First-principles data

Task: estimate the DFT-r2SCAN result for aluminum substituting for cadmium (AlCd) (next to 4 Te) in ordered Cd₀.₈Zn₀.₂Se₀.₂Te₀.₈ (I4̄m2, no. 119) (1 out of 20).
Answer: lattice constant a 4.506 Å, lattice constant c 32.04 Å, mean distance from the doped site to its 4 nearest neighbours 2.657 Å and change in volume per atom 0.021 %

Q: What does HSEsol give for the (110) surface of CaYPt2 (Fm-3m) (7.3 Å film)?
A: The work function is 3.3 eV.

Task: estimate the DFT-r2SCAN result for ScSbO₄ (P2₁/c, no. 14).
Answer: energy of formation -2.6 eV per atom

Q: What does DFT-HSE06 give for indium substituting for tin (InSn) in CdGa₂SnO₆ (C2/c, no. 15) (1 out of 4) (remark: doubtful: it includes the strain energy of another functional's geometry)?
A: The substitution energy is 2.8 eV.

Task: estimate the N12 result for Zr₄ZnInC₂ (Amm2, no. 38).
Answer: density of states within about 0.4 eV of the Fermi level 0.592 states/eV per atom

Q: What does DFT-HSE06 give for the (001) surface of Na4LiI5 (Immm) (11.2 Å film)?
A: The mean distance to the nearest neighbour is 3.126 Å, the distance between the film's outermost nuclei is 9.165 Å and the shortest distance between two atoms is 3.053 Å.

Task: estimate the DFT-HSE06 result for neutral oxygen in an interstitial position (Oᵢ) in YAu₂Al₂ (I4/mmm, no. 139) (25-atom simulation cell, with respect to the elemental phases) (remark: doubtful: it includes the strain energy of another functional's geometry).
Answer: defect formation energy -2.3 eV

Q: What does DFT-PBEsol give for a Pd₆Ge₂S(101̄0) slab (P6̄2m, no. 189) (slab thickness = 12.0 Å)?
A: The surface energy is 1.4 J/m².

Q: What does DFT-PBEsol give for a neutral Sn-on-S antisite (site 3 of 7) in Pb4Sn3S7 (Imm2) (28-atom cell, from the pure elements)?
A: The defect formation energy is 2.4 eV.

Q: What does BEEF-vdW give for Zn substituting for Mn in MnAu3Cu4 (Pmma) (1 in 4) (remark: doubtful: it includes the strain energy of another functional's geometry)?
A: The substitution energy is -0.3 eV.

Q: What does DFT-HSE06 give for a ScNiCu(100) slab (Cmcm, no. 63) (slab thickness = 3.9 Å)?
A: The work function is 3.8 eV.

Task: estimate the optPBE-vdW result for an ordered InP₀.₆Sb₀.₄(100) slab (C2, no. 5) (slab thickness = 19.4 Å).
Answer: ionization potential 4.4 eV

Task: estimate the DFT-PBEsol result for the (010) surface of Au3GeSb (P-1) (12.4 Å film).
Answer: density of states within about 0.2 eV of the Fermi level 0.398 states/eV per atom

Task: estimate the SevenNet-0 (machine-learned potential) result for a neutral missing phosphorus atom (VP) (4-fold site) in Mo₂P₃ (P6̄m2, no. 187) (phosphorus-rich, 35 atoms/cell).
Answer: defect formation energy 1.4 eV

Measurements on undoped ZnSe0.5Te0.5 (alloy, F-43m) find a band gap of 2.12 eV.
Task: estimate the DFT-HSE06 result for iodine substituting for selenium (ISe) (site 2 of 2) in ordered ZnSe₀.₅Te₀.₅ (Cm, no. 8) (doped with 25% iodine).
Answer: computed widest gap near the Fermi level 1.845 eV and computed gap between filled and empty levels 0.000 eV

Q: What does DFT-PBEsol give for a Mn₂CoZn(110) slab (F4̄3m, no. 216) (slab thickness = 4.0 Å)?
A: The work function is 4.2 eV.

Q: What does r²SCAN+D3(BJ) give for a neutral hafnium interstitial (Hfᵢ) in ScHfCu (I4mm, no. 107) (periodic cell with 27 atoms)?
A: The density of states within about 0.4 eV of the Fermi level is 0.930 states/eV per atom.

Q: What does DFT-PBEsol give for Pd₂InSb (P2₁/c, no. 14)?
A: The energy of formation is -0.5 eV per atom.

Task: estimate the MACE-MPA-0 (machine-learned potential) result for V₄FeGe₃ (I4/mcm, no. 140).
Answer: lowest optical phonon at the zone centre (negative if imaginary) 63.81 cm⁻¹

Q: What does DFT-PBEsol give for gallium substituting for iron (GaFe) in MnFe₂Ni₂ (R3̄m, no. 166) (1 out of 14)?
A: The substitution energy is -0.9 eV.

Task: estimate the DFT-r2SCAN result for a neutral Ar interstitial in K3BP2 (C2/c) (24-atom cell).
Answer: computed widest gap near the Fermi level 2.030 eV and computed gap between filled and empty levels 2.030 eV

Q: What does DFT-PBEsol give for Ca2In (Pnma)?
A: The density of states within about 0.4 eV of the Fermi level is 0.795 states/eV per atom.

Q: What does r²SCAN+SOC give for Au₂PdSn (I4̄m2, no. 119)?
A: The density of states within about 0.2 eV of the Fermi level is 0.425 states/eV per atom and the mean Fermi velocity is 7.491 10⁵ m/s.

Task: estimate the DFT-HSE06 result for a La₂Rh₂Pd(101) slab (P4/mbm, no. 127) (slab thickness = 3.4 Å) (remark: doubtful: it includes the strain energy of another functional's geometry).
Answer: surface energy 0.9 J/m²